First-principles data

Q: What does RPBE//r2SCAN+rVV10 give for a neutral Ga atom on Ge's site in H-covered Ge(001)-2×1 (1.28 nm² cell) (remark: r2SCAN+rVV10 missed its lab check)?
A: The segregation energy from the ninth atomic layer to the top atomic layer (negative if favourable) is 0.13 eV, the segregation energy from the ninth atomic layer to the second atomic layer (negative if favourable) is 0.12 eV, the segregation energy from the ninth atomic layer to the third atomic layer (between the dimer rows) (negative if favourable) is -0.12 eV, the segregation energy from the ninth atomic layer to the third atomic layer (under a dimer row) (negative if favourable) is 0.26 eV, the segregation energy from the ninth atomic layer to the fourth atomic layer (between the dimer rows) (negative if favourable) is -0.04 eV and the segregation energy from the ninth atomic layer to the fourth atomic layer (under a dimer row) (negative if favourable) is 0.16 eV.

Q: What does optB88-vdW//rev-vdW-DF2 give for Al(CH3CH(CH2)CH3)(acac) adsorbed on Al/Ni-terminated NiAl(110) (acac: acetylacetonate) (remark: the same calculation in rev-vdW-DF2 missed its lab check)?
A: The formation energy (against Al(s), CH4(g), H2O(g) and H2(g)) is 4.11 eV.

Task: estimate the optB88-vdW//r2SCAN+rVV10 result for the reaction OH* + OctPO3H2 → C8H18O3P* + H2O (OctPO3H2 = octylphosphonic acid) on methylated a-SiO₂ (SiOCH model) with 2.8 Si-CH₃ and 1.4 OH per nm² (2.90 nm² cell) (remark: r2SCAN+rVV10 missed its lab check on barriers; one patch of a glass that a learned potential made; the slab may have a lower form).
Answer: activation barrier (from the adsorbed state) 0.84 eV and transition-state energy (relative to the separated reactants) -0.89 eV

Task: estimate the r2SCAN + transition-state theory with r2SCAN vibrations result for TiSi2 (Cmcm) (stoichiometric crystal) (remark: this method missed its lab check on diffusion in compounds; leaves out a mechanism that could be faster; a lower path may exist).
Answer: Arrhenius activation energy at 300 °C of the net-transport (not tracer) diffusivity of Si (along b) 2.68 eV, log10 of the net-transport (not tracer) diffusivity of Si in cm²/s at 100 °C (along b) -36.6, log10 of the net-transport (not tracer) diffusivity of Si in cm²/s at 300 °C (along b) -24.0, log10 of the net-transport (not tracer) diffusivity of Si in cm²/s at 400 °C (along b) -20.5, prefactor of the net-transport (not tracer) diffusivity of Si (along b) 0.3 cm²/s and activation volume of the net-transport (not tracer) diffusivity of Si (along b) 0.96 atomic volumes

Q: What does r2SCAN meta-GGA give for silicon (Fd-3m, #227) (in shear on (111) along [11-2], other stresses relaxed)?
A: The shortest Si-Si distance (among the unstrained crystal's neighbours, at the highest stress) is 2.33 Å and the longest Si-Si distance (among the unstrained crystal's neighbours, at the highest stress) is 2.42 Å.

Q: What does r2SCAN meta-GGA give for the silicon-nitrogen pair (Si(Ga)–Nᵢ) in wurtzite gallium nitride (charge 0, Cs symmetry, local vibrational mode: the 11th highest of 11, in a phonon gap) (remark: its lab check passed, but had no case like this)?
A: The harmonic wavenumber is 397 cm-1, the harmonic wavenumber (¹⁵N in place of ¹⁴N at the defect's N) is 396 cm-1 and the harmonic wavenumber (³⁰Si in place of ²⁸Si at the defect's Si) is 394 cm-1.

Q: What does DD-r2SCAN give for a phosphorus atom occupying an oxygen lattice site in monoclinic hafnia (on the O site with 3 Hf neighbours at a mean 2.08 Å, net spin 0 μB at charge +5 and 1 μB at charge +4, in a metastable form at charge +4) (remark: it has rearranged away from the named sites; one charge is never the lowest (negative U))?
A: The transition level above valence band (+5/+4) is 3.45 eV and the transition level below conduction band (+5/+4) is 3.13 eV.

Q: What does HSE06-D3(BJ)//r2SCAN+rVV10 give for the etch step (*Ge)2(*GeF)GeF + HF(g) → (*Ge)(*GeF)GeF2 + *GeH (HF breaking the Ge-Ge back bond) on F-terminated Ge(100)-(2×1) (one F per dimer atom) (1.28 nm² cell) (remark: r2SCAN+rVV10 missed its lab check on barriers)?
A: The activation barrier (from the adsorbed state) is 1.85 eV, the transition-state energy (relative to the separated reactants) is 1.38 eV and the reverse barrier is 1.01 eV.

Task: estimate the CCSD(T)//PBE0-D3(BJ) result for the gas-phase reaction [WOF4]2 → 2 WOF4 (remark: not checked against measurements).
Answer: dissociation enthalpy at 298 K 68.4 kJ/mol

Q: What does ωB97M-V/SMD//B3LYP-D4 give for the aqueous reaction H15FSi10 (SMILES F[Si]12[SiH2][SiH]3[SiH2][SiH]([SiH2][SiH]([SiH2]3)[SiH2]1)[SiH2]2) + H2O2 → H15FOSi10 (SMILES F[Si]12O[SiH2][SiH]3[SiH2][SiH]([SiH2][SiH]([SiH2]3)[SiH2]1)[SiH2]2) + H2O (undissociated molecules at 1 mol/L in pure water, no explicit solvent) (remark: checked against only a few measurements)?
A: The Gibbs energy of reaction at 25 °C is -499.6 kJ/mol and the electronic energy of reaction is -514.2 kJ/mol.

Q: What does RPBE on rescaled r2SCAN geometries give for a free-standing 2.83 nm thick (110) film of CuAl2 (I4/mcm) (27 atomic layers, both faces Al-terminated and cut 0.77 Å above the next Cu layer, 300 K, current along [1-1-1]) (remark: not checked against measurements)?
A: The ballistic conductance per width (Fermi level shifted by -0.2 eV) is 31.9 G₀/nm, the ballistic conductance per width (Fermi level shifted by -0.1 eV) is 32.0 G₀/nm, the ballistic conductance per width (Fermi level shifted by +0.1 eV) is 31.3 G₀/nm and the ballistic conductance per width (Fermi level shifted by +0.2 eV) is 30.2 G₀/nm.

Q: What does r2SCAN with half a core hole give for an O atom (neighbours In at 2.06 Å (which has 5 O), In at 2.10 Å (5 O), In at 2.12 Å (5 O), Zn at 2.23 Å (5 O)) in low-density amorphous InGaZnO₄ (5.53 g/cm³) (defect-free, quenched sample 4, 1 eV broadening, energy scale calibrated to ZnO's measured peak) (remark: not checked against measurements; a learned potential made the glass)?
A: The peak cross-section of the O K-edge absorption (1st of 4 peaks) is 1.05 Mb, the peak cross-section of the O K-edge absorption (2nd of 4 peaks) is 0.96 Mb, the peak cross-section of the O K-edge absorption (3rd of 4 peaks) is 0.83 Mb and the peak cross-section of the O K-edge absorption (4th of 4 peaks) is 0.63 Mb.

Task: estimate the r2SCAN-D4//ωB97X-D3(BJ) result for gaseous InCl2(OSiH3) (name: dichloro(siloxo)indium) (remark: not checked against measurements).
Answer: vertical ionization energy 10.42 eV, vertical electron affinity 1.16 eV, adiabatic electron affinity 2.52 eV and anion vertical detachment energy 3.52 eV

Task: estimate the ωB97M-V//r2SCAN+rVV10 result for the etch step (*Si)2(*SiH)GeH + F2(g) → (*Si)2GeHF + *SiHF (F2 breaking the Ge-Si dimer bond) on Si0.5Ge0.5(100)-(2×1), with one H on each dimer atom (at a site where one Ge atom starts bonded to H at 1.54, Si at 2.40, Si at 2.41, Si at 2.44 Å, 1.22 nm² cell) (remark: not checked against measurements; one random arrangement of the alloy).
Answer: reaction energy (from the separated reactants to the product) -7.16 eV and reaction energy (from the separated reactants to the product, at the best site found) -7.34 eV

Q: What does RPBE ΔSCF on r2SCAN+rVV10 geometries give for a C atom (in C6H14NSi; bonded to 3 H and C; one of 4 alike) of reacted SiH3(NiPr2) (split into C6H14NSi (on Rh) and 3 × H (on Rh)) on bare Rh(111) surface (coverage 1.01 per nm²) (remark: its lab check passed, but had no case like this; other products may be lower; the hole is probably overscreened in this small cell; a charge-transfer final state, so the main line may lie higher)?
A: The core-level C 1s binding energy (from the Fermi level, calibrated to one measured line) is 284.67 eV.

Task: estimate the optB88-vdW//rev-vdW-DF2 result for the reaction CO2* → CO* + O* on Ru(0001) precovered with 9.8 O per nm² (1.02 nm² cell) (remark: the same calculation in rev-vdW-DF2 missed its lab check on clean surfaces' barriers).
Answer: activation barrier from the adsorbed reactant 0.89 eV, reverse activation barrier from the separately adsorbed products 1.26 eV and energy of the transition state relative to the gas-phase reactant 0.61 eV

Task: estimate the ωB97M-V//ωB97X-D3(BJ) result for the gas-phase dissociative ionization e⁻ + GeCl2(py) → GeCl(py)⁺ + Cl + 2 e⁻ (py: pyridine) (remark: not checked against measurements).
Answer: thermochemical threshold energy at 0 K 9.86 eV

Task: estimate the transition-state theory on optB88-vdW//r2SCAN+rVV10 result for MoO2Cl2 adsorbed on a full inhibitor layer of chlorotrimethylsilane (bound by SiMe3Cl → SiC3H9* + Cl*; 2.0 per nm²), less one molecule per cell, on pristine Mo(110) (1.54 nm² cell, gas at 10 Pa) (remark: not checked against measurements; with estimated vibrations).
Answer: log10 of the equilibrium fractional coverage by the intact molecule, ignoring reactions (400 °C) 0.0

Q: What does r2SCAN meta-GGA give for Mg/Ta co-doped rocksalt GaN with 33.3% Mg and 16.7% Ta on the cation sites (stress-free, one quasi-random Ga24Mg16Ta8N48 cell) (remark: the same calculation in r2SCAN+rVV10 missed its lab check)?
A: The energy relative to the wurtzite phase is 258.0 meV per formula unit.

Q: What does r2SCAN meta-GGA give for an O vacancy in amorphous In-Ga-Zn oxide (In:Ga:Zn = 2:1:1) (171-atom sample no. 7, Fermi level at the conduction band minimum, against ½O2) (remark: a learned potential made the glass; not checked against measurements; corrected for the glass's own relaxation)?
A: The lowest formation energy plus long-range migration barrier (charge +2) is 2.83 eV.

Q: What does optB88-vdW//r2SCAN+rVV10 give for the reaction [C2H5O]* + MoO2Cl2 → Cl* + [C2H5O]MoO2Cl at a full inhibitor layer of ethanol (bound by EtOH + OH* → C2H5O* + H2O; 4.1 per nm²), less one molecule per cell, on a-TiO₂ slab with 4.1 surface OH per nm² (1.46 nm² cell) (remark: not checked against measurements; one patch of a glass that a learned potential made)?
A: The reaction energy (from the separated reactants to the separated products) is 0.13 eV.

Task: estimate the HSE06 on r2SCAN geometries result for an O atom (bonded to 3 In and 1 Ga; 2.49 Å from the defect) at interstitial H (charge -1; as H on metal; nearest metals Zn at 1.6 Å, In at 1.8 Å, In at 3.0 Å, Ga at 3.2 Å and In at 3.2 Å) in a-InGaZnO (In:Ga:Zn = 4:1:1) (remark: such values missed their lab check; a learned potential made the glass; usually not the lowest form at this charge).
Answer: quadrupole coupling C_Q of ¹⁷O 2.49 MHz

Task: estimate the DFT (PBEsol) result for polar orthorhombic (Pca21) ZrO2 with Ca on 3.12% of the cation sites and compensating vacancies on 1.56% of the O sites (stress-free, one quasi-random Zr31CaO63 cell) (remark: not checked against measurements).
Answer: lattice constant a 5.259 Å, lattice constant b 5.055 Å and lattice constant c 5.091 Å

Q: What does LAK on r2SCAN geometries give for a Ga atom (bonded to 4 O; 2.74 Å from the defect) at interstitial H (charge +1; as a hydroxyl; nearest metals In at 2.5 Å, In at 2.7 Å, Ga at 2.7 Å, In at 2.8 Å and In at 2.9 Å) in a-InGaZnO (In:Ga:Zn = 10:1:1) (remark: such values missed their lab check; a learned potential made the glass; includes a lasting rearrangement of the glass)?
A: The quadrupole coupling C_Q of ⁷¹Ga is -15.1 MHz.